DFT results

| Compound | Symmetry | Theory | Superconducting temperature at other mu star (0.10) [K] | Superconducting temperature at other mu star (0.16) [K] |
|---|---|---|---|---|
| AlB2-type NbB2 | P6/mmm | r²SCAN | 16 | 9.4 |
| Au$_{2}$La | P6/mmm | r²SCAN | 1.7 | 0.78 |
| AgPt$_{5}$Si | P4/mmm | r²SCAN | 0.70 | 0.14 |
| B2 AlSc | Pm-3m | r²SCAN | 0.00 | 0.00 |
| In$_{3}$AgRh$_{2}$Y$_{3}$ | P-62m | r²SCAN | 0.80 | 0.16 |
| CaF2-type Ga$_{2}$Pt | - | r²SCAN | 3.1 | 1.5 |
| BaSc2Sb2O | P4/mmm | r²SCAN | 0.00 | 0.00 |
| purple plague (AuAl2) | Fm-3m | r²SCAN | 0.32 | 0.00 |